Calculated properties

crystal, case, functional, remark, result
hydroxylated α-Al2O3(0001) (15.3 bridging OH/nm²), "Cl atom (bonded to Hf; accepting an H bond from O; one of 4 alike) of intact adsorbed HfCl4, coverage 0.73 × 10¹⁴ cm⁻²", r2SCAN+rVV10, -, Cl–Hf bond length 2.43 Å; hydrogen-bond distance to the H of the donor O–H group 2.23 Å; vertical position with respect to the top non-H surface atom prior to adsorption 2.7 Å
GaN(10-10) with one NH2 on each surface Ga atom and one H on each surface N atom, "Cl atom (in Cl3Hf; bonded to Hf; accepting an H bond from N; one of 3 alike) of the adsorbed product of the step N-H* + HfCl4 → N-HfCl3* + HCl, coverage 1.01 × 10¹⁴ cm⁻²", r2SCAN+rVV10, the product may have lower forms, Cl–Hf bond length 2.45 Å; hydrogen-bond distance to the H of the donor N–H group 2.44 Å; vertical position with respect to the top non-H surface atom prior to adsorption 1.3 Å
Cl-terminated Si(100)-(2×1) (one Cl per dimer atom), "surface Cl atom (bonded to Hf of the adsorbate; 3.2 Å above the adsorbate-free surface's top heavy atom) beside reacted HfI4 (split into ClHfI3 (with Cl from the slab, with no bond to the surface) and I (on Si)), coverage 0.85 × 10¹⁴ cm⁻²", r2SCAN+rVV10, other products may be lower, Cl–Hf bond length to the adsorbate 2.30 Å
α-cristobalite SiO2(101) with 4.9 single silanols per nm², "Cl atom (in Cl3H2HfO2Y; bonded to Hf; accepting an H bond from O; one of 3 alike) of the adsorbed product of the step Y-O-H* + HfCl4 → Y-O-HfCl3* + HCl (earlier: YCp3 binds at O-H and loses Cp as CpH, then H2O replaces the grafted group's Cp with OH, releasing CpH (twice)), coverage 0.61 per nm²", r2SCAN+rVV10, "one OH had gained or lost an atom beforehand, which the equation doesn't show; the product may have lower forms", Cl–Hf bond length 2.36 Å; hydrogen-bond distance to the H of the donor O–H group 2.36 Å; vertical position with respect to the top non-H surface atom prior to adsorption 2.7 Å
bare MgO(100), "Cl atom (bonded to Hf, and to Mg of the surface; one of 4 alike) of intact adsorbed HfCl4, coverage 0.71 per nm²", r2SCAN+rVV10, a bond of the surface opens, Cl–Hf bond length 2.42 Å; Cl–Mg bond length to the surface 2.73 Å; vertical position with respect to the top non-H surface atom prior to adsorption 2.8 Å
"hydroxylated monoclinic HfO2(-111) surface (2.3 terminal OH/nm², 2.3 bridging OH/nm²)", "Cl atom (bonded to Hf of the surface) of reacted HfCl4 (split into Cl3Hf (on Hf and O) and Cl (on Hf)), coverage 0.76 × 10¹⁴ cm⁻²", r2SCAN+rVV10, other products may be lower, Cl–Hf bond length to the surface 2.44 Å; vertical position with respect to the top non-H surface atom prior to adsorption 0.8 Å